Computed values

| crystal | space group | theory | remark | result |
|---|---|---|---|---|
| LiAg3Cl4 | P-43m, No. 215 | GFN1-xTB (tight binding) | - | shear modulus (Hill average) 5.12 GPa; Young's modulus (Hill average) 14.70 GPa; elastic constant C11 41.62 GPa; elastic constant C12 35.57 GPa; elastic constant C44 7.28 GPa |
| CrH2 | Fm-3m | MACE-MPA-0 (machine-learned potential) | not the ground state | shear modulus (Hill average) 71.90 GPa; Young's modulus (Hill average) 175.3 GPa; elastic constant C11 217.1 GPa; elastic constant C12 47.71 GPa; elastic constant C44 64.44 GPa; Poisson's ratio (Hill average) 0.220 |